LaAuSn2 (space group Immm, #71) was studied in DFT (r2SCAN), where its volume per atom equals 26.4 Å3/atom.